Simulation summary

cubic Ca₃PSb [Pm-3m]
functional: an independent-particle absorption spectrum (r2SCAN+rVV10, shifted to HSE06's gap)
limiting solar efficiency of a film 50 nm thick: 20.5 %
birefringence at 589 nm: 0.000
refractive index at 589 nm: 3.63
computed height of the onset of absorption above the band gap: 0.06 eV

orthorhombic ClCs₂F₃Pd [Amm2]
functional: hybrid DFT (HSE06)
computed least direct gap: 3.90 eV

hexagonal calcium molybdenum boride (CaMoB₄) [P6/mmm], wavelength: 800, thickness: 10
functional: PBEsol, from the optical spectrum
plasma energy of the free electrons: 4.58 eV

monoclinic O₇P₂Zn₂ [C2/c]
functional: r2SCAN+rVV10
formation energy: -2.23 eV per atom
observed: formation enthalpy = -600 kcal/mol (single crystal, 298.15 K)

monoclinic I₂NbSe₂ [C2/m], start: r²SCAN
functional: GW (G₀W₀@r2SCAN)
computed band gap: 2.00 eV

orthorhombic AsGeSe [Pnna]
functional: r2SCAN+rVV10
remark: without LO-TO splitting
highest zone-center phonon frequency: 323 cm⁻¹

Li2PdGa [F-43m]
functional: DFT (r2SCAN)
volume: 13.8 Å³ per atom

hexagonal vanadium molybdenum phosphide (V₃MoP₄) [P-6m2]
functional: DFT (r2SCAN)
formation energy: -0.84 eV per atom

trigonal BKO₄Ti [P3c1]
functional: DFT (r2SCAN)
volume: 13.1 Å³ per atom

PbFCl-type BiBrO
functional: DFT (r2SCAN)
density: 7.69 g/cm³
energy above competing phases: -67 meV/atom
cohesive energy: 3.39 eV/atom
observed: density = 8.08 g/cm³ (tetragonal, 298 K)

2H-MoSSe
functional: r2SCAN+rVV10
volume: 19.5 Å³ per atom

tetragonal Na₃TiPt₂ intermetallic [P4/mmm]
functional: DFT (r2SCAN)
computed band gap: 0.00 eV

2H-NbS₂
functional: PBEsol, from the Fermi surface
mean plasma frequency: 3.32 eV

monoclinic P₂S₆Sr₂ [P2₁/c]
functional: r2SCAN+rVV10
net magnetic moment: 0.00 μB per atom

orthorhombic ThPt intermetallic [Cmcm]
functional: DFT (PBEsol)
net magnetic moment: 0.00 μB per atom

monoclinic Ga₂GeI₈ [C2/m]
functional: DFT (r2SCAN)
mean electron effective mass: 0.57 electron masses

rhombohedral LiMgCuBe₃ intermetallic [R-3m]
functional: DFT (r2SCAN)
density: 2.91 g/cm³
energy above competing phases: 103 meV/atom
cohesive energy: 3.09 eV/atom
states at Fermi level: 0.25 per eV per atom

valentinite (O₃Sb₂)
functional: the Bethe-Salpeter equation (on r2SCAN's bands)
binding energy of the lowest singlet exciton by the Bethe-Salpeter equation: 0.209 eV
separation of the lowest singlet from the first that isn't dark: 0.000 meV

hexagonal hafnium tungsten silicide (HfWSi) [P-62m]
functional: rev-vdW-DF2
volume: 16.4 Å³ per atom

monoclinic rubidium thallium silver bromide (Rb₂TlAgBr₆) [P2₁/c]
functional: r2SCAN+rVV10
mean electron effective mass: 0.59 electron masses

tetragonal IOY [P4/nmm]
functional: vdW-DF3-opt2
volume: 23.4 Å³ per atom

hexagonal barium copper silicide (BaCuSi) [P-6m2]
functional: DFT (PBEsol)
volume: 24.1 Å³ per atom

trigonal indium telluride (InTe) [P-3m1]
functional: r2SCAN with spin-orbit coupling
inversion energy by r2SCAN (negative if inverted): 0.47 eV

Ca2ZnAl3 [R-3m], wavelength: 633, thickness: 10
functional: PBEsol, for the best-conducting or the mean polarisation
energy of the lowest plasmon for the best-conducting or the mean polarisation: 12.56 eV

TlBa2BiS4 [Cm]
functional: r2SCAN+rVV10
density-of-states mass of the electrons: 0.41 mₑ
electron mass in the lightest direction: 0.22 mₑ
electron mass in the heaviest direction: 1.51 mₑ
electrons' distance to the next band at their edge: 0.57 eV
density-of-states mass of the holes: 0.33 mₑ
hole mass in the lightest direction: 0.30 mₑ

monoclinic LiSSi₆ [C2/m]
functional: r2SCAN+rVV10
volume: 19.9 Å³ per atom

orthorhombic GeNa₂O₃ [Cmc2₁], temperature: 300
functional: Boltzmann equation in PET-MAD (on a structure that the potential relaxed and DFT didn't)
mean lattice thermal conductivity at 300 K by the Boltzmann equation in a learned potential: 4.50 W/(m K)
lattice thermal conductivity in its best direction at 300 K by the Boltzmann equation in a learned potential: 5.60 W/(m K)
lattice thermal conductivity in its worst direction at 300 K by the Boltzmann equation in a learned potential: 3.30 W/(m K)
ratio of the best direction's lattice thermal conductivity to the worst's at 300 K by the Boltzmann equation in a learned potential: 1.68
mean lattice thermal conductivity with one isotope of each element at 300 K by the Boltzmann equation in a learned potential: 4.50 W/(m K)
mean width of the phonons, as a share of their frequency, at 300 K by the Boltzmann equation in a learned potential: 2.9 %

TiCuSiAs [P4/nmm]
functional: DFT (r2SCAN)
phonon-limited resistivity at 300 K along the best direction in r2SCAN: 18.49 μΩ cm
ratio of the highest to the lowest resistivity by direction in r2SCAN: 2.97
phonon-limited resistivity at 77 K by Ziman's formula in r2SCAN: 2.07 μΩ cm
rise of the phonon-limited resistivity with temperature at 300 K in r2SCAN: 0.41 % per K
Drude lifetime of the electrons at 300 K in r2SCAN: 20.3 fs
plasma energy in r2SCAN: 3.18 eV

triclinic HO₃RbTe [P1]
functional: GW (G₀W₀@r2SCAN)
computed band gap: 6.26 eV

orthorhombic CaMgCd intermetallic [Amm2]
functional: DFT (r2SCAN)
share of sunlight that a flat surface absorbs: 26 %
plasmonic quality −ε1/ε2 at 633 nm: 1.41
reflectance at 633 nm: 77 %
transmittance of daylight through a film 10 nm thick: 37 %
contrast of the reflectance between polarisations at 633 nm: 4 points
ratio of the second-greatest to the greatest of the three principal plasma energies: 0.97

rhombohedral AgGe₃SbTe₅ [R3m]
functional: r2SCAN+rVV10
formation energy: -0.05 eV per atom

NaCdAs [Pnma]
functional: r2SCAN+rVV10, averaged at 300 K
mean hole mass: 0.63 mₑ